DFT results

[PET-OMat-S (machine-learned potential)] copper chromium diselenide (CuCrSe2) (space group R3m): min. optical phonon freq. at Γ (imag. as negative) = 75.29 cm⁻¹
[DFT (LDA)] Cu3AsTe4 (space group I-42m): electronic DOS in a window of about ±0.2 eV centered on the Fermi energy = 0.442 states/eV per atom
[r²SCAN+rVV10] Mo3Co3Al2 (space group R32), at p = 4 GPa: calculated VBM–CBM gap = 0.00 eV
[DFT-PBEsol] Hg2Zn3S5 (space group R3m), -1% uniaxial strain along [11-20]: energy relative to the unstrained structure = 0.436 meV per atom, uniaxial stress (tension positive) = -0.648 GPa
[DFT-r2SCAN] In2NP (space group Pmm2): ΔEf = -0.11 eV per atom
[SevenNet-l3i5 (machine-learned potential)] Ca3AgSn2 (space group P4/mmm): bulk modulus = 37 GPa
[OFR2] LiNi4Sb (space group F-43m): electronic DOS in a window of about ±0.2 eV centered on the Fermi energy = 0.889 states/eV per atom
[AM05] WPt3In2 (space group P4/mmm): electronic DOS in a window of about ±0.2 eV centered on the Fermi energy = 0.564 states/eV per atom
[DFT-HSE06] L12 Ni3In: electronic DOS in a window of about ±0.4 eV centered on the Fermi energy = 0.316 states/eV per atom, spin polarization near the Fermi level = -18.74 %, max. atomic spin moment ms = 0.588 μ_B
[r²SCAN+D3(BJ)] WV3S8 (space group P-6m2): calculated VBM–CBM gap = 0.00 eV
[GFN1-xTB (tight binding)] In2GaAlP4 (space group P3m1) (remark: without LO-TO splitting): highest Γ-point phonon frequency = 381 cm⁻¹
[rVV10] HfMoS3Te (space group P3m1), biaxially strained by +1.6% in the (0001) plane: min. optical phonon freq. at Γ (imag. as negative) = 22.23 cm⁻¹